[r2SCAN+rVV10 shifted to the HSE06 gap] Ba2KSe5U (Immm, #71): refractive index at 589 nm for light polarized along a = 2.86, refractive index n_b at 589 nm = 2.86, refractive index along the c axis at 589 nm = 2.87
[r2SCAN+U] tavorite lithium manganese hydroxyphosphate: computed E_g = 1.1 eV